2H-MoS2 (No. 194), N on the S site paired with a S monovacancy, 2H polytype, at the measured lattice, charge -1, C3v symmetry
functional: r²SCAN
mean N–Mo distance (defect N to 3 Mo neighbours): 1.940 Å
net spin magnetic moment: 2 μB